Computed values

1. α-cristobalite SiO$_{2}$(101) surface with 4.9 single silanol groups/nm², reaction O-Zr(NEtMe)(OH)2* + H2O → O-Zr(OH)3* + HNEtMe (co-reactant's ligand exchange; following O-H* + Zr(NEtMe)4 → O-Zr(NEtMe)3* + HNEtMe and then O-Zr(NEtMe)3* + H2O → O-Zr(NEtMe)2(OH)* + HNEtMe and then O-Zr(NEtMe)2(OH)* + H2O → O-Zr(NEtMe)(OH)2* + HNEtMe; the grafted Zr is bonded to one O and one OH of the surface), A$_{cell}$ = 1.63 nm²: r2SCAN+rVV10 H-N distance at the transition state (a bond that the reaction forms) 1.48 Å, Zr-O distance at the transition state (a bond that the reaction forms) 2.36 Å, O-H distance at the transition state (a bond that the reaction breaks) 1.11 Å, Zr-N distance at the transition state (a bond that the reaction breaks) 2.16 Å, lower bound on the transition state's imaginary frequency 414 cm-1
2. HfO$_{2}$(-111) (monoclinic, clean surface), one impact of a neutral 25 eV Br atom, at normal incidence, lateral offsets 0.80 Å from O (1.2 Å down from the top) and 1.59 Å from Hf (1.2 Å down from the top), surface at 0 K, at F$_{max}$ on the projectile: r2SCAN molecular dynamics (remark: one trajectory, not a mean) force on the projectile 27.0 eV/Å, distance from the projectile to the nearest O atom 1.80 Å, depth of the projectile (below the host's highest atom, negative above it) 0.21 Å, kinetic energy of the projectile 9.06 eV